At the r2SCAN+rVV10 level, Ag$_2$F(01$\bar{1}$1) (P$\bar{3}$m1)/TiB(001) (Pnma) shows a work of separation per unit area of 3.51 J m⁻², a shortest distance across the interface of 1.97 angstrom and an interfacial contact potential of 0.94 eV.